Calculated properties

| Formula | Space group | Functional | Bulk modulus K [GPa] |
|---|---|---|---|
| Nb4Te3Br5 | P1, No. 1 | r2SCAN+D4 | 28 |
| PdAl3F12 | P-1, No. 2 | DFT-r2SCAN | 50 |
| Na2CaAl2SiO4(PO4)2 | Ibca, No. 73 | DFT-r2SCAN | 149 |
| Zn2Ni3O8 | C2/m | r2SCAN+U | 172 |
| PtIn | C2/m, No. 12 | DFT-r2SCAN | 146 |
| Er6Ni5Si5I | P-6m2, No. 187 | DFT-r2SCAN | 91 |
| Ni2Cu49Ge6 | R-3, No. 148 | DFT-r2SCAN | 159 |
| Zn2PN3 | Cmc21 | DFT-r2SCAN | 195 |